Task: estimate the GGA-PBEsol result for orthorhombic Y3Co(100) surface (space group Pnma, no. 62) (6.9 Å film).
Answer: average nearest-neighbor distance 2.647 Å, slab thickness between the outermost nuclei 5.595 Å and shortest interatomic distance d_min 2.535 Å

Q: What does GGA-PBEsol give for a (10-10) film of Mg3Ir2PdIn3 (about 13 Å thick (on the ordered crystal's own axes), with Hg for the outermost In)?
A: The average nearest-neighbor distance is 2.703 Å, the thickness d from the bottommost to the topmost atom is 11.60 Å and the first-neighbor distance from a substitutional site to the film's host atoms is 2.726 Å.

Q: What does r²SCAN give for tetragonal Y5CuTe4(110) surface (space group I4/m, no. 87) (13.4 Å film)?
A: The average nearest-neighbor distance is 2.883 Å, the slab thickness between the outermost nuclei is 12.51 Å and the shortest interatomic distance d_min is 2.623 Å.

Task: estimate the r²SCAN result for cubic NbFeIrAl(110) surface (space group F-43m, no. 216) (8.6 Å film).
Answer: average nearest-neighbor distance 2.585 Å, slab thickness between the outermost nuclei 6.603 Å and shortest interatomic distance d_min 2.545 Å

Q: What does r²SCAN give for monoclinic BaPt2Sb2(110) surface (space group C2/m, no. 12) (19.1 Å film)?
A: The average nearest-neighbor distance is 2.799 Å, the slab thickness between the outermost nuclei is 17.17 Å and the shortest interatomic distance d_min is 2.585 Å.

Q: What does GGA-PBEsol give for a (101) film of TiAg (about 14 Å thick, with Au for the outermost Ag)?
A: The average nearest-neighbor distance is 2.780 Å, the thickness d from the bottommost to the topmost atom is 12.79 Å and the first-neighbor distance from a substitutional site to the film's host atoms is 2.722 Å.

Task: estimate the HSE06 result for cubic CdZrF6(001) surface (space group Fm-3m, no. 225) (12.7 Å film).
Answer: average nearest-neighbor distance 2.028 Å, slab thickness between the outermost nuclei 12.48 Å and shortest interatomic distance d_min 1.906 Å

Task: estimate the HSE06 result for monoclinic In2AlAs2Sb(010) surface (space group Cm, no. 8) (4.3 Å film).
Answer: average nearest-neighbor distance 2.518 Å, slab thickness between the outermost nuclei 3.084 Å and shortest interatomic distance d_min 2.398 Å

Task: estimate the r2SCAN+D3(BJ) result for a sheet of orthorhombic ZrSnTe4 (space group Cmc21, no. 36) (1 layer).
Answer: average nearest-neighbor distance 2.829 Å, thickness d from the bottommost to the topmost atom 7.593 Å, cell length a 4.070 Å and cell parameter along the b axis 11.43 Å

Task: estimate the r²SCAN result for the (100) surface of Ga3NAsSb (space group Imm2) (7.5 Å film).
Answer: average nearest-neighbor distance 2.227 Å, slab thickness between the outermost nuclei 6.296 Å and shortest interatomic distance d_min 1.908 Å

Q: What does GGA-PBEsol give for trigonal SnTe2(0001) surface (space group P-3m1, no. 164) (11.4 Å film)?
A: The average nearest-neighbor distance is 2.987 Å, the slab thickness between the outermost nuclei is 8.881 Å and the shortest interatomic distance d_min is 2.966 Å.

Task: estimate the r²SCAN result for trigonal ZnIr2Sn2(10-11) surface (space group P-3m1, no. 164) (12.4 Å film).
Answer: average nearest-neighbor distance 2.648 Å, slab thickness between the outermost nuclei 11.30 Å and shortest interatomic distance d_min 2.590 Å

Q: What does r²SCAN give for the (100) surface of HfTiNi2Si2 (space group Pmn21) (3.7 Å film)?
A: The average nearest-neighbor distance is 2.368 Å, the slab thickness between the outermost nuclei is 2.256 Å and the shortest interatomic distance d_min is 2.324 Å.

Task: estimate the r²SCAN result for the (101) surface of Rb2TcCl2Br4 (space group I4/mmm) (11.7 Å film).
Answer: average nearest-neighbor distance 2.668 Å, slab thickness between the outermost nuclei 8.921 Å and shortest interatomic distance d_min 2.345 Å

Task: estimate the r²SCAN result for tetragonal Sr2MgZn(110) surface (space group P4/mmm, no. 123) (5.5 Å film).
Answer: average nearest-neighbor distance 3.225 Å, slab thickness between the outermost nuclei 3.106 Å and shortest interatomic distance d_min 3.184 Å

Task: estimate the r²SCAN result for the (110) surface of Cs3BP2 (space group C2/c) (6.6 Å film).
Answer: average nearest-neighbor distance 2.599 Å, slab thickness between the outermost nuclei 4.742 Å and shortest interatomic distance d_min 1.763 Å